Simulation summary

With DFT-r2SCAN, we obtain for C₃Cd₂ [C2/m, No. 12] an avg. distance from Cd to its 6 NNs of 2.522 angstrom.